First-principles data

triclinic Ti6Mg22O27 (space group P-1, #2) | DFT-r2SCAN | formation energy -2.86 eV per atom